Simulation summary

## Sn4Ge2HfSiO16 (Fmmm)
DFT (r2SCAN) results
electron effective mass m*: 0.27 m₀

## 3C-SiC (F-43m), +1.5% uniaxial strain along [110], other dimensions held
DFT-PBE results
remark: doubtful: the result may have an error that comes from the set-up or the analysis
electron effective mass m*: 0.30 m₀
measured: unstrained SiC (zincblende, F-43m): electron mass 0.31 m_e

## TiSiC2 (P3m1)
DFT (r2SCAN) results
electron effective mass m*: 0.74 m₀

## Mg2SiO4 (magnesium orthosilicate) (P-3m1, No. 164)
DFT (LDA) results
electron effective mass m*: 0.42 m₀

## LaPb2TaO6 (C2/m), +2.4% biaxial strain in the (001) plane
DFT-PBE results
electron effective mass m*: 0.35 m₀

## α-quartz germanium dioxide, +1.5% biaxial strain in the (11-20) plane
DFT-PBE results
electron effective mass m*: 0.43 m₀

## WMoO6, sheet, +1% uniaxial strain along a shortest lattice vector
rev-vdW-DF2 results
electron effective mass m*: 0.46 m₀

## beta-silicon nitride, -1% biaxial strain in the (0001) plane
GFN1-xTB (tight binding) results
electron effective mass m*: 1.30 m₀
measured: Si3N4 (amorphous): electron mass 0.5 m_e (film, approximate value)

## NaBiO3 (sodium bismuthate) (C2/m, No. 12)
DFT-PBEsol results
electron effective mass m*: 0.37 m₀

## Sc2Ge2Te5 (P-3m1, No. 164), +1% biaxial strain in the (11-20) plane
r2SCAN+rVV10 results
remark: doubtful
electron effective mass m*: 0.56 m₀

## GaSc3AlN5 (Cm, No. 8)
DFT (r2SCAN) results
electron effective mass m*: 0.41 m₀

## MoSeTe (R3m)
DFT (LDA) results
electron effective mass m*: 0.48 m₀

## CaZnO2 (P-4m2)
optB88-vdW results
electron effective mass m*: 0.26 m₀

## BiSi2NbO8 (I-4m2, No. 119), +2.25% uniaxial strain along [001], other dimensions held
DFT-PBEsol results
electron effective mass m*: 1.28 m₀

## TaNbO5 (Pm, No. 6)
DFT-PBEsol results
remark: doubtful
electron effective mass m*: 0.51 m₀

## Rb2PbSnBr6 (P4/mmm, No. 123)
DFT-PBE results
electron effective mass m*: 0.18 m₀